Crystal	Space group	Case	Functional	Remark	Result
ZrNb3V8	P3m1, No. 156	Ta_V defect (site 2 of 4), site fraction 1/24	HSE06	-	substitution energy 0.23 eV
ordered LaPt2Ge0.5Si1.5	P-4m2, No. 115	V_Pt^{×} defect (site 2 of 3), periodic cell with 30 atoms	r2SCAN+SOC	-	D(E) averaged from about 0.4 eV below to about 0.4 eV above EF 0.433 states/eV per atom
TaCuGa2	P4/mmm, No. 123	Nb_Ta defect, site fraction 1/8	r2SCAN+SOC	doubtful: it includes the strain energy of another functional's geometry	substitution energy -0.50 eV
CoRhTe2Br2	Pm	-	LDA+U	-	CBM effective mass 0.43 m₀
CuClI	P-1	(100) surface, 12.1 Å film	HISS	-	D(E) averaged from about 0.2 eV below to about 0.2 eV above EF 0.564 states/eV per atom
WRh3(001)	Pmmn, No. 59	9.5 Å thick	rev-vdW-DF2	-	electron work function 5.04 eV
Sr2LaAg6	P6/mmm, No. 191	-	PBEsol	-	frequency of the lowest Γ-point optical mode (negative values denote imaginary frequencies) 54.06 cm^-1
ordered Zr0.5Ti0.5Ge2O6	C2, No. 5	-	PBEsol+DMFT	-	maximum long-time d-shell magnetic moment in the paramagnetic phase 0.042 Bohr magnetons; max. d-shell μ_inst 1.167 Bohr magnetons
Sn2Si4C3Ge3	P1	neutral Sn-on-Ge antisite (next to 3 Si and 1 Sn), 24-atom cell, from the pure elements	LDA	doubtful: it includes the strain energy of another functional's geometry	formation enthalpy 0.74 eV
Sc3MnC3	Cmcm, No. 63	-	r2SCAN	-	E_form -0.58 eV per atom
Ag3ZnIn8	Pm-3m, No. 221	-	PBEsol	-	incompressibility 58 GPa
ordered Mg0.25Zn0.75Se0.75Te0.25	R3m, No. 160	-	PET-MAD-S 1.6 (machine-learned potential)	-	second-order elastic constant C44 20.28 GPa; Poisson's ratio (Hill) 0.300; polycrystalline P-wave velocity 4.188 km/s; polycrystalline transverse sound velocity 2.237 km/s; θD from elastic constants 254.1 K
Mg2CdZn3S6	P31m, No. 157	-	HSEsol	-	computed band-gap energy 3.27 eV
Ag8Sn(001)	I4/mmm, No. 139	6.1 Å thick	PBEsol	doubtful	D(E) averaged from about 0.2 eV below to about 0.2 eV above EF 0.255 states/eV per atom
Ta2W	C2/m, No. 12	-	HSE06	-	D(E) averaged from about 0.4 eV below to about 0.4 eV above EF 0.787 states/eV per atom
ordered Ba2SiTe3.5S0.5	Pm, No. 6	-	PET-OMat-S (machine-learned potential)	-	mean atomic volume 38.7 Å³/atom